Computed values

compound, space group, system, functional, remark, result, measured
ZrTaCoNi3, R3m, -, EAM (force field), -, volume per atom 13.1 Å^3/atom, -
As4Se5, P2_1/m, -, evGW@r²SCAN, -, computed bandgap 2.53 eV, -
FePt2Zn, P4/mmm, -, LDA, -, volume per atom 13.3 Å^3/atom, -
HfSe3, P2_1/m, -, HSE06+D3, -, volume per atom 23.7 Å^3/atom, -
FeRh2In, P4/mmm, magnetic ordering: UUD, r2SCAN, -, net spin moment 0.40 μB per atom, -
Ni2Au3CuSn6, P-31c, external pressure of 8 GPa, r2SCAN, -, volume per atom 18.6 Å^3/atom, -
NbNi2Al, P4/mmm, -, PET-OMat-S (machine-learned potential), -, elastic stiffness c44 120.0 GPa; Poisson's ratio νH in the Hill approximation 0.297; polycrystalline P-wave velocity 6.128 km s⁻¹; transverse acoustic velocity vT in polycrystalline form 3.293 km s⁻¹; Debye temperature derived from elastic moduli 463.8 K, "NbNi2Al (Heusler, Fm-3m): Debye temperature = 280 K"
FeNi4Zn3, P4/mmm, -, PBEsol, -, enthalpy of formation -0.20 eV per atom, -
Hg5Se4Te, P3m1, -, BEEF-vdW, -, enthalpy of formation -0.06 eV per atom, -
Pt2Al, Pmma, -3% (100) biaxial strain, PBEsol, -, volume per atom 14.0 Å^3/atom, -
HgZn3STe3, R3m, +1.5% (0001) biaxial strain, PBEsol, -, volume per atom 27.8 Å^3/atom, -
Na2AuCuSe2, C2/m, -, LDA, -, volume per atom 23.3 Å^3/atom, -
C5H4Cl2OS2, C2/c, in the unit cell of C5H4Br2OS2, rVV10, -, G_VRH 6.14 GPa; E_Hill 15.23 GPa; Poisson's ratio νH in the Hill approximation 0.240, -
Ti5Mn4Cu, P4/mmm, -, r2SCAN, -, average DOS within approximately ±0.2 eV of the Fermi level 0.966 states/eV per atom, -
Ti5As3, P6_3/mcm, -, SOGGA, -, enthalpy of formation -0.98 eV per atom, -
HfTiAg3, P4mm, -, LDA, doubtful: it includes the strain energy of another functional's geometry, enthalpy of formation -0.07 eV per atom, -
BaCaIr3Rh, R-3m, -, PET-MAD-S 1.6 (machine-learned potential), -, elastic stiffness c44 42.36 GPa; Poisson's ratio νH in the Hill approximation 0.359; polycrystalline P-wave velocity 3.907 km s⁻¹; transverse acoustic velocity vT in polycrystalline form 1.832 km s⁻¹; Debye temperature derived from elastic moduli 229.6 K, -
ZrTiO4, P2/c, -3% biaxial strain in the (010) plane, r2SCAN, -, distance from O to its farthest first-shell neighbor 1.924 Å; ε⊥ (normal to the (010) plane) 3.570 %, -
FeIr2Al4, I4/mmm, -, HSE06, doubtful: it includes the strain energy of another functional's geometry, enthalpy of formation -0.62 eV per atom, -
Cu2CdSiSSe3, Cm, -, PBEsol, without LO-TO splitting, highest Γ-point phonon frequency 456 cm-1, -
Ga2Al2NP3, P3m1, -, PBEsol, -, enthalpy of formation -0.44 eV per atom, -
Mg7CuO8, R-3m, -, PBEsol, -, volume per atom 9.3 Å^3/atom, -
Sn3Cd3SSe5, P3m1, in the unit cell of Pb3Cd3SSe5, PBEsol, -, CBM effective mass 0.21 mₑ, -
Y2Pt3Pd3, Pmmm, +2% biaxial strain in the (001) plane, r2SCAN, -, average DOS within approximately ±0.2 eV of the Fermi level 0.646 states/eV per atom; energy relative to the unstrained structure 6.972 meV atom⁻¹; mean biaxial stress (tension positive) 3.106 GPa, -